First-principles data

TiCo4Pt in F-43m, -1.5% biaxial strain in the (111) plane, other dimensions held / r²SCAN+rVV10 (remark: doubtful) / magnetic moment 1.06 μB per atom
Ba2CuFeO3S in P4/nmm, #129 / r²SCAN / magnetic moment 0.61 μB per atom